## surface reaction HCOOH_ads → CHOH_ads + O_ads on Ru(0001) with 11.8 × 10¹⁴ cm⁻² of preadsorbed F, lateral cell area: 1.02 nm²
rev-vdW-DF2 results
dTS(O-C), breaking bond: 1.58 Å
transition-state imaginary-mode wavenumber with immobile slab atoms, sign dropped: 332 cm⁻¹
net Bader charge of the adsorbate at the transition state: -0.17 e
ZPE correction to Ea,fwd: -0.08 eV